First-principles data

We ran DFT (LDA) on a (001)-oriented surface of Mg2GaAl2 (space group P2/m) (20.7 Å film) and found that its vacuum work function is 4.1 eV.
We ran DFT-r2SCAN on bismuth incorporated on the germanium sublattice (Bi_Ge) in La3GeS2 (space group P-3m1) (1 in 4) and found that its substitutional energy is -0.2 eV.
When nickel incorporated on the lithium sublattice (Ni_Li) (site 1 of 2) in Li2PbF6 (lithium hexafluoroplumbate(IV)) (space group R3) (1 in 8) is calculated with r2SCAN+rVV10 (remark: doubtful: the moment doesn't fit the electron count, so bands are partly filled on this k-mesh), the net spin magnetization integrated over the cell is 2.481 μB and the highest spin moment of any atom is 1.742 μB.
We ran DFT-r2SCAN on a (100)-oriented surface of Co2N (dicobalt nitride) (space group Pnnm) (6.3 Å film) (remark: doubtful: the average over energy may be far from the value at the Fermi level itself, and can even change the other way) and found that its D(E) averaged from about 0.2 eV below to about 0.2 eV above E_F is 0.943 states/eV per atom.
When a (101)-oriented film of Ti4PtZn (about 9 Å thick, with Nb for the outermost Ti) is calculated with DFT-PBEsol, the D(E) averaged from about 0.2 eV below to about 0.2 eV above E_F is 1.060 states/eV per atom.
When Mg substituting for Sc in NiAs-type ScTe (space group P63/mmc) (5.56% Mg) is calculated with DFT-r2SCAN, the D(E) averaged from about 0.4 eV below to about 0.4 eV above E_F is 0.729 states/eV per atom.
We ran HSE06+D3 on a two-dimensional structure of CdSn2I6 (space group C2/m) (2 layers) and found that its theoretical direct gap E_g,dir is 2.761 eV.
We ran DFT-r2SCAN on the (010) surface of ZrTiTe3 (space group P21/m) (9.5 Å film) and found that its mean nearest-neighbour (NN) spacing is 2.722 Å, its geometric slab thickness excluding atomic radii is 8.583 Å and its shortest interatomic contact is 2.576 Å.
We ran DFT-r2SCAN on silver incorporated on the molybdenum sublattice (Ag_Mo) in wolframite-type magnesium molybdate (space group P2/c) (12.5% Ag) and found that its net spin magnetization integrated over the cell is 1 μB and its highest spin moment of any atom is 0.417 μB.
We ran OFR2 on a neutral palladium vacancy (V_Pd) (next to 2 Ca, 2 Nb and 8 Pd) in CaNbPd6 (space group P4/mmm) (32-atom cell) (remark: doubtful) and found that its D(E) averaged from about 0.4 eV below to about 0.4 eV above E_F is 0.400 states/eV per atom.
We ran DFT-r2SCAN on LaYMo2O8 (space group I-4m2) and found that its mass per unit volume is 4.976 g/cm3, its mean nearest-neighbour (NN) spacing is 1.921 Å, its lattice constant a is 7.367 Å, its unit-cell parameter c is 6.737 Å, its mean bond length at the La site for 8-fold coordination is 2.491 Å and its mean bond length at the Y site for 8-fold coordination is 2.409 Å.
When ZrTiV4Ge4 (space group P4/m) is calculated with LDA (VWN), the theoretical VBM–CBM gap is 0.0 eV.
When a neutral arsenic vacancy (V_As) (site 4 of 5) in Ga5AlPAs5 (space group Cm) (36-atom cell, from the pure elements) is calculated with WC (remark: doubtful: it includes the strain energy of another functional's geometry), the defect formation energy is 3.1 eV.
When a neutral silver vacancy (V_Ag) (next to 2 Ag, 6 Ca and 1 Sr) in SrCaAg2 (space group Pmma) (32-atom cell, from the pure elements) is calculated with r2SCAN+D4+SOC (remark: doubtful: it includes the strain energy of another functional's geometry), the defect formation energy is 0.8 eV.
We ran DFT-r2SCAN on Zr5ZnSb3 (space group P63/mcm) and found that its D(E) averaged from about 0.4 eV below to about 0.4 eV above E_F is 0.479 states/eV per atom.
When Ag2GeS2Se (space group Cmc21) is calculated with PET-OMat-S (machine-learned potential), the cell volume per atom is 24 Å³/atom.
When a (010)-oriented surface of HfZr2TiN2 (space group Amm2) (3.8 Å film) is calculated with MACE-MPA-0 (machine-learned potential), the surface energy γ is 1.9 J m-2.
We ran LMBJ on Sc4In3N7 (space group R3) and found that its theoretical widest DOS gap near the Fermi level E_F is 2.761 eV and its theoretical highest occupied to lowest unoccupied eigenvalue gap is 2.761 eV.
When BaPd2Ga (space group R-3m) is calculated with DFT-PBEsol, the D(E) averaged from about 0.2 eV below to about 0.2 eV above E_F is 0.471 states/eV per atom, the average electron speed at the Fermi level is 5.099 10⁵ m/s, the arithmetic mean of the Voigt and Reuss shear moduli is 22.41 GPa, the Young's modulus E in the Hill approximation is 59.74 GPa, the second-order elastic constant C11 is 113.1 GPa and the second-order elastic constant C12 is 52.58 GPa.
We ran DFT-HSE06 on a (111)-oriented surface of AuCu3-type USn3 (7.9 Å film) (remark: not the ground state; doubtful) and found that its magnetization M is 0.7 Bohr magnetons per atom.
When the (100) surface of SrAg4 (space group I4/mmm) (8.6 Å film) is calculated with PET-OMAD-S (machine-learned potential), the surface energy γ is 0.8 J m-2.
We ran DFT (LDA) on Ba2PbBr3I3 (space group P-62m) and found that its orientationally averaged effective hole mass (harmonic average) is 0.721 m_e.
When oxygen incorporated on the fluorine sublattice (O_F) in cubic calcium difluoride (3.12% O) is calculated with DFT-PBEsol, the net spin magnetization integrated over the cell is 1 μB and the highest spin moment of any atom is 0.821 μB.
We ran DFT-HSE06 on a (110)-oriented surface of Pt4PdZn5 (space group P4/mmm) (8.0 Å film) and found that its vacuum work function is 4.5 eV.